First-principles data

[PBE] Ge2SbAuTe5 (space group P3m1, #156), (11-20) surface, 6.3 Å thin film: mean nearest-neighbor separation = 2.730 angstrom, film thickness measured between the outermost atomic centers = 4.341 angstrom, shortest interatomic distance = 2.620 angstrom
[PBE] WMoSi4 (space group C2/m, #12), (100) surface, 11.8 Å thin film: mean nearest-neighbor separation = 2.569 angstrom, film thickness measured between the outermost atomic centers = 10.32 angstrom, shortest interatomic distance = 2.532 angstrom
[PBEsol] RuO2 (space group P4_2/mnm, #136), (100) surface, 4.5 Å thin film: mean nearest-neighbor separation = 1.888 angstrom, film thickness measured between the outermost atomic centers = 3.959 angstrom, shortest interatomic distance = 1.885 angstrom
[PBEsol] AgAu2 (space group Immm, #71), (010) surface, 10.2 Å thin film: mean nearest-neighbor separation = 2.845 angstrom, film thickness measured between the outermost atomic centers = 8.126 angstrom, shortest interatomic distance = 2.833 angstrom
[PBE] Al2CS (space group R3m), (11-20) surface, 3.5 Å film: mean nearest-neighbor separation = 2.014 angstrom, film thickness measured between the outermost atomic centers = 2.373 angstrom, shortest interatomic distance = 1.925 angstrom
[PBE] Ti (space group P6/mmm, #191), (10-10) surface, 18.5 Å thin film: mean nearest-neighbor separation = 2.670 angstrom, film thickness measured between the outermost atomic centers = 16.88 angstrom, shortest interatomic distance = 2.581 angstrom
[PBE+D3(BJ)] 2H-LaBr2 (space group P63/mmc), sheet, 4 layers: mean nearest-neighbor separation = 3.037 angstrom, thickness t measured between outermost atomic centres = 24.52 angstrom, average spacing between adjacent layers = 6.890 angstrom
[PBEsol] TaV2S6, 2D sheet: mean nearest-neighbor separation = 2.358 angstrom, thickness t measured between outermost atomic centres = 3.007 angstrom, lattice constant a = 5.519 angstrom, mean bond length at the Ta site for 6-fold coordination = 2.433 angstrom, mean bond length at the V site for 6-fold coordination = 2.349 angstrom